We ran r2SCAN+rVV10 on monoclinic As3Cd2PSn2 (C2) and found that its bulk modulus B is 60 GPa.

When orthorhombic BiMoO4 (Pnna) is calculated with vdW-DF3-opt2, the E_f is -1.81 eV atom⁻¹.